Simulation summary

Sn$_3$Ge$_3$Se$_4$Te$_2$ [Cm, no. 8] was studied in PBEsol, where its mean nearest-neighbour (NN) distance of selenium for a coordination number of 3 equals 2.798 angstrom.

Within r²SCAN+rVV10, monoclinic Ti2ZrMoSeS7 [#8] is found to have a mean nearest-neighbour (NN) distance of selenium for a coordination number of 3 of 2.561 angstrom and a mean nearest-neighbour (NN) distance of sulfur for a coordination number of 3 of 2.467 angstrom.

Within rev-vdW-DF2, ordered Bi$_2$Se$_{1.25}$S$_{0.25}$Te$_{1.5}$ [Pm, no. 6] is found to have a mean nearest-neighbour (NN) distance of selenium for a coordination number of 3 of 3.015 angstrom and a mean nearest-neighbour (NN) distance of sulfur for a coordination number of 3 of 3.022 angstrom.

Zr$_2$TaSe$_5$Te [Cm, no. 8] was studied in r²SCAN+D3(BJ), where its mean nearest-neighbour (NN) distance of selenium for a coordination number of 3 equals 2.653 angstrom.